Calculated properties

With r2SCAN, we obtain for the (11-20) surface of SrAg2Zn in R-3m (9.1 Å film) an average distance from each atom to its closest neighbor of 2.802 Å, a film thickness measured between the outermost atomic centers of 6.773 Å and a minimum nearest-neighbour distance of 2.654 Å.

Calculations on the (101) surface of Ti4CoBi2 in I4/mcm (10.9 Å film) with PBEsol yield an average distance from each atom to its closest neighbor of 2.531 Å, a film thickness measured between the outermost atomic centers of 9.877 Å and a minimum nearest-neighbour distance of 2.236 Å.

Calculations on Y3Au2Ga(110) in No. 123 (7.5 Å thick) with r2SCAN yield an average distance from each atom to its closest neighbor of 3.021 Å, a film thickness measured between the outermost atomic centers of 5.172 Å and a minimum nearest-neighbour distance of 2.899 Å.

With r2SCAN, we obtain for Ir8Al(001) in No. 139 (7.7 Å thick) an average distance from each atom to its closest neighbor of 2.640 Å, a film thickness measured between the outermost atomic centers of 5.656 Å and a minimum nearest-neighbour distance of 2.628 Å.